Simulation summary

Task: estimate the r2SCAN result for ThRh₂Ge₂ (P4/nmm, #129).
Answer: net magnetic moment μ 0.00 μB per atom

Task: estimate the r2SCAN+rVV10 result for Ca₃Ru(CN)₄ (P1̄, #2).
Answer: net magnetic moment μ 0.00 μB per atom

Task: estimate the r2SCAN result for Li₃Rh₂ (I4/mmm, #139) (remark: the magnetic order is undecided).
Answer: net magnetic moment μ 0.30 μB per atom

Task: estimate the r2SCAN result for Ba₂UO₄Se₂ (C2/m, #12) (remark: the magnetic order is undecided).
Answer: net magnetic moment μ 0.00 μB per atom

Task: estimate the r2SCAN result for Ba₂CaMoO₆ (Fm3̄m, #225).
Answer: net magnetic moment μ 0.00 μB per atom

Task: estimate the vdW-DF3-opt2 result for ZrTeI (Pmmn, #59).
Answer: net magnetic moment μ 0.00 μB per atom

Task: estimate the r2SCAN result for Rh2PdH2 (I4/mmm).
Answer: net magnetic moment μ 0.38 μB per atom

Task: estimate the r2SCAN+rVV10 result for β-germanium disulfide.
Answer: net magnetic moment μ 0.00 μB per atom

Q: What does r2SCAN give for Hf2CP (P63/mmc)?
A: The net magnetic moment μ is 0.00 μB per atom.

Task: estimate the r2SCAN result for AgAuF₄ (silver tetrafluoroaurate) (C2/m, #12).
Answer: net magnetic moment μ 0.00 μB per atom

Task: estimate the r2SCAN result for RaBaN₂H₂ (P2₁/m, #11).
Answer: net magnetic moment μ 0.00 μB per atom

Task: estimate the r2SCAN result for Ru₄SnB₂ (I4/mcm, #140).
Answer: net magnetic moment μ 0.00 μB per atom

Task: estimate the r2SCAN result for SrY₂Te₂Br₄ (C2/m, #12).
Answer: net magnetic moment μ 0.00 μB per atom

Q: What does r2SCAN give for Ru₂Al₂Ge (P3̄m1, #164)?
A: The net magnetic moment μ is 0.00 μB per atom.

Q: What does r2SCAN give for Mg₂B₂₄C (P4̄n2, #118)?
A: The net magnetic moment μ is 0.00 μB per atom.

Task: estimate the r2SCAN result for Ba₂CaBr₆ (Immm, #71).
Answer: net magnetic moment μ 0.00 μB per atom

Task: estimate the r2SCAN result for PdBeSi₃ (P4̄m2, #115).
Answer: net magnetic moment μ 0.00 μB per atom

Task: estimate the r2SCAN result for Mo₂Os (Cmcm, #63).
Answer: net magnetic moment μ 0.00 μB per atom

Q: What does HSE06 give for CdGaPS (Pmn2₁, #31)?
A: The net magnetic moment μ is 0.00 μB per atom.

Task: estimate the PBEsol result for ScCuSiH (P6̄m2, #187).
Answer: net magnetic moment μ 0.00 μB per atom

Q: What does r2SCAN+rVV10 give for ZnSiTe₃ (C222₁, #20)?
A: The net magnetic moment μ is 0.00 μB per atom.

Q: What does r2SCAN+rVV10 give for Cs2PoI6 (Fm-3m)?
A: The net magnetic moment μ is 0.00 μB per atom.

Task: estimate the r2SCAN result for PaTiTc2 (Fm-3m).
Answer: net magnetic moment μ 0.00 μB per atom

Q: What does r2SCAN+rVV10 give for Na₂LiNdBi₂ (P3m1, #156) (remark: 4f moments left out)?
A: The net magnetic moment μ is 0.00 μB per atom.